Q: What does GGA-PBEsol give for BaLa<sub>2</sub>O<sub>4</sub> (space group Cmcm) (uniaxial strain ∥ [100]: -0.75%)?
A: The CBM effective mass is 0.74 m0.

Q: What does GGA-PBEsol give for CaPb<sub>4</sub>Se<sub>5</sub> (space group I4/m)?
A: The CBM effective mass is 0.21 m0.

Q: What does TASK give for LaY4AlO9 (space group Cm)?
A: The CBM effective mass is 1.31 m0.

Q: What does r²SCAN give for Cd<sub>2</sub>Sn<sub>2</sub>SiO<sub>8</sub> (space group C2/m) (2.5 GPa)?
A: The CBM effective mass is 0.25 m0.